Calculated properties

| formula | symmetry | case | theory | remark | formation energy [eV] |
|---|---|---|---|---|---|
| MgCd2ZnS4 | R3m | neutral Zn-on-Mg antisite, 32-atom cell, from the pure elements | SCAN | doubtful: it includes the strain energy of another functional's geometry | 1.54 |
| CaMo2O4 | Cmcm, orthorhombic | neutral calcium-site vacancy, 42-atom cell, from the pure elements | r2SCAN+D3(BJ) | - | 3.22 |
| VNi6Si | P4/mmm, tetragonal | neutral antisite nickel on the silicon sublattice, 32-atom cell, from the pure elements | r²SCAN | - | 1.52 |
| V4GeSiN2 | P-6m2, hexagonal | neutral helium interstitial defect, 32-atom cell, from the pure elements | PET-MAD-S 1.6 (machine-learned potential) | - | 4.24 |